Co4AgPd (P4/mmm, No. 123)
functional: r2SCAN
V/N: 13 Å³ per atom